* a-Ga-Zn-O (cation ratio Ga:Zn = 5:1), O atom (bonded to 3 Ga at 1.83 to 1.91 Å), defect-free, quenched sample 8: r2SCAN with semicore states (remark: such values missed their lab check; a learned potential made the glass) NQCC C_Q for ¹⁷O 5.47 MHz
* non-crystalline In–Ga–Zn oxide with [In]:[Ga]:[Zn] = 3:1:2, O atom (bonded to 1 In, 2 Ga and 1 Zn; 3.99 Å from the defect) at interstitial H (charge +1; as a hydroxyl; nearest metals In at 2.4 Å, In at 2.4 Å, Ga at 2.4 Å, Zn at 2.6 Å and Zn at 3.2 Å): HSE06 on r2SCAN geometries (remark: such values missed their lab check; a learned potential made the glass) NQCC C_Q for ¹⁷O -2.98 MHz
* non-crystalline In–Ga–Zn oxide with [In]:[Ga]:[Zn] = 3:1:1, O atom (bonded to 4 In; to 3 In without the defect; 3.84 Å from the defect) at interstitial H (charge -1; as a hydroxyl; nearest metals Zn at 2.3 Å, In at 2.4 Å, In at 2.5 Å, In at 3.0 Å and In at 3.2 Å): LAK on r2SCAN geometries (remark: such values missed their lab check; a learned potential made the glass; it may ionize in a larger cell; metals trap two of the electrons, and in HSE06 such forms are almost never as stable as charge +1) NQCC C_Q for ¹⁷O 2.91 MHz
* non-crystalline In–Ga–Zn oxide with [In]:[Ga]:[Zn] = 10:1:1, O atom (bonded to 4 In; 2.68 Å from the defect) at interstitial H (charge -1; as H on metal; nearest metals In at 1.7 Å, In at 2.0 Å, In at 3.1 Å, In at 3.5 Å and Ga at 3.7 Å): LAK on r2SCAN geometries (remark: such values missed their lab check; a learned potential made the glass; usually not the lowest form at this charge) NQCC C_Q for ¹⁷O 1.92 MHz
* amorphous In-Ga-Zn oxide (In:Ga:Zn = 3:2:1), O atom (neighbours Ga at 1.86 Å (which has 4 O), Zn at 1.92 Å (4 O), In at 2.15 Å (5 O); 2.91 Å from the defect) at an O vacancy (charge 0; the missing O was bonded to 3 In; nearest metals In at 1.7 Å, In at 2.0 Å, In at 2.3 Å, Ga at 3.0 Å and Ga at 3.5 Å): LAK on r2SCAN geometries (remark: such values missed their lab check; a learned potential made the glass) NQCC C_Q for ¹⁷O 4.86 MHz, electric field gradient asymmetry parameter 0.34
* a-Ga-Zn-O (cation ratio Ga:Zn = 1:1), O atom (bonded to 1 Ga and 2 Zn at 1.82 to 1.94 Å), defect-free, quenched sample 3: LAK on r2SCAN geometries (remark: such values missed their lab check; a learned potential made the glass) NQCC C_Q for ¹⁷O 4.19 MHz
* non-crystalline In–Ga–Zn oxide with [In]:[Ga]:[Zn] = 1:2:1, O atom (bonded to 1 In and 3 Ga at 1.93 to 2.26 Å), defect-free, quenched sample 6: LAK on r2SCAN geometries (remark: such values missed their lab check; a learned potential made the glass) NQCC C_Q for ¹⁷O 2.07 MHz
* a-In-Ga-O (cation ratio In:Ga = 3:1), O atom (neighbours In at 2.03 Å (which has 4 O), In at 2.10 Å (6 O), In at 2.20 Å (5 O); 2.63 Å from the defect) at an O vacancy holding two H (charge 0; as two H on metals; the missing O was bonded to 3 In and 1 Ga; nearest metals Ga at 2.1 Å, In at 2.2 Å, In at 2.2 Å, In at 2.3 Å and In at 3.6 Å): LAK on r2SCAN geometries (remark: such values missed their lab check; a learned potential made the glass) NQCC C_Q for ¹⁷O 5.13 MHz, electric field gradient asymmetry parameter 0.59
* amorphous In-Zn oxide (In:Zn = 2:1), O atom (bonded to 3 In and 1 Zn; 3.64 Å from the defect) at an O vacancy holding two H (charge 0; as two H on metals; the missing O was bonded to 4 In; nearest metals In at 2.1 Å, In at 2.3 Å, In at 2.4 Å, In at 2.8 Å and Zn at 3.7 Å): LAK on r2SCAN geometries (remark: such values missed their lab check; a learned potential made the glass) NQCC C_Q for ¹⁷O 1.23 MHz
* a-In-Ga-O (cation ratio In:Ga = 2:1), O atom (bonded to 3 In; 3.80 Å from the defect) at an O vacancy holding two H (charge 0; as two H on metals; the missing O was bonded to 2 In and 1 Ga; nearest metals Ga at 1.9 Å, In at 2.0 Å, In at 2.1 Å, In at 3.4 Å and In at 3.8 Å): DFT-r2SCAN (remark: such values missed their lab check; a learned potential made the glass; the structure isn't a minimum in HSE06; includes a lasting rearrangement of the glass) NQCC C_Q for ¹⁷O 5.50 MHz, electric field gradient asymmetry parameter 0.52
* amorphous InGaZnO4 (cooled at 3 K/ps), O atom (neighbours Ga at 1.90 Å (which has 4 O), Ga at 1.91 Å (4 O), In at 2.31 Å (7 O), In at 2.63 Å (5 O); 2.82 Å from the defect) at an O vacancy holding two H (charge 0; as two H on metals; the missing O was bonded to 2 In and 2 Zn; nearest metals In at 2.0 Å, Zn at 2.0 Å, Zn at 2.2 Å, In at 2.7 Å and Ga at 3.3 Å): DFT-r2SCAN (remark: such values missed their lab check; a learned potential made the glass; the sign means little, as η is near 1) NQCC C_Q for ¹⁷O -3.39 MHz, electric field gradient asymmetry parameter 1
* amorphous Ga-Zn oxide (Ga:Zn = 2:1), O atom (bonded to 2 Ga and 1 Zn; 2.89 Å from the defect) at interstitial H (charge +1; as a hydroxyl; nearest metals Ga at 2.5 Å, Zn at 2.6 Å, Ga at 3.2 Å, Zn at 3.3 Å and Ga at 3.3 Å): DFT-r2SCAN (remark: such values missed their lab check; a learned potential made the glass; includes a lasting rearrangement of the glass; the sign means little, as η is near 1) NQCC C_Q for ¹⁷O 4.85 MHz, electric field gradient asymmetry parameter 0.96